PBEsol on r2SCAN geometries predicts that silicon incorporated on the ruthenium sublattice in cubic RuTi [Pm-3m] (element-rich limits at μi = μi(pure element) or where a vacancy formation energy reaches zero, other compounds neglected) (remark: not checked against measurements) has a defect formation energy of dissolved Si, Ru-rich chemical potentials, bulk Si reference of 0.66 eV and a defect formation energy of dissolved Si, Ti-rich chemical potentials, bulk Si reference of -0.85 eV.

r2SCAN gives a single interstitial Fe atom in a-Si3N4 (in charge state -1, EF = (E_VBM + E_CBM)/2, averaged over the most favourable site per cell) (remark: not checked against measurements; a learned potential made the glass; the guest binds to a flaw of the glass in some cells) a solution energy relative to bulk Fe of 1.87 eV and an E_sol (ref. free Fe atom) of -2.76 eV.

r2SCAN predicts that cobalt incorporated on the aluminum sublattice in cubic Mo3Al [Pm-3n] (element-rich limits at μi = μi(pure element) or where a vacancy formation energy reaches zero, other compounds neglected) (remark: not checked against measurements) has a defect formation energy of dissolved Co, Mo-rich chemical potentials, bulk Co reference of 0.59 eV and a defect formation energy of dissolved Co, Al-rich chemical potentials, bulk Co reference of 1.62 eV.

RPBE on r2SCAN geometries gives tin incorporated on the titanium sublattice in tetragonal TiTaN2 [I4_1/amd] (ordered phase of the alloy) (remark: not checked against measurements) a defect formation energy of dissolved Sn, chemical potentials fixed by bulk Sn and bulk Ti of 6.46 eV.

optB86b-vdW on r2SCAN geometries gives magnesium incorporated on the silicon sublattice in orthorhombic rhodium silicide [Pnma] (element-rich limits at μi = μi(pure element) or where a vacancy formation energy reaches zero, other compounds neglected) (remark: not checked against measurements) a defect formation energy of dissolved Mg, Rh-rich chemical potentials, bulk Mg reference of -0.22 eV and a defect formation energy of dissolved Mg, Si-rich chemical potentials, bulk Mg reference of 1.35 eV.

r2SCAN+rVV10 on rescaled r2SCAN geometries gives one Cl atom captured by the C monovacancy in cubic hafnium carbide [Fm-3m] (Cl coordinated by 6 Hf, vacancy formation energy included, Cl from HCl releasing H2, removed C referenced to elemental C) (remark: not checked against measurements) an E_sol (no ZPE) of 1.13 eV and an E_sol incl. r2SCAN ZPE of 1.14 eV.

RPBE on rescaled r2SCAN geometries predicts that chlorine at an interstitial site in hexagonal tantalum disilicide [P6_222] (lowest-energy site, Cl referenced to HCl with H2 as by-product) (remark: not checked against measurements) has an E_sol (no ZPE) of 7.59 eV and an E_sol incl. r2SCAN ZPE of 7.61 eV.

r2SCAN predicts that La on Mo's site in MoP [P-6m2] (rich limits set by the pure elements or spontaneous vacancies, ignoring other compounds) (remark: not checked against measurements) has a defect formation energy of dissolved La, Mo-rich chemical potentials, bulk La reference of 2.77 eV and a defect formation energy of dissolved La, P-rich chemical potentials, bulk La reference of 1.35 eV.

r2SCAN gives iron incorporated on the tantalum sublattice in trigonal tantalum hemicarbide [P-3m1] (remark: not checked against measurements) a defect formation energy of dissolved Fe, chemical potentials fixed by bulk Fe and bulk Ta of 2.46 eV.

r2SCAN on r2SCAN+rVV10 geometries gives one NO molecule in TiSi2O6 in the amorphous state (min.-energy site, 1 cell, d(center–nearest atom) = 2.58 Å in pristine glass, min. contact d(N···Ti) = 2.45 Å) (remark: not checked against measurements; a learned potential made the glass; the search can miss sites where the gas takes an electron or reacts) a solution energy E_sol (gas-phase reference, negative = bound) of -0.22 eV.

PBEsol on r2SCAN geometries gives tin incorporated on the nitrogen sublattice in tetragonal Ti2CN [I4_1/amd] (ordered phase of the alloy) (remark: not checked against measurements) a heat of solution of tin (references: bulk Sn, N2) of 9.97 eV.

optB86b-vdW on r2SCAN geometries gives gold at an interstitial site in orthorhombic dimolybdenum carbide [Pbcn] (remark: not checked against measurements) a solution energy of Au relative to bulk Au of 6.67 eV.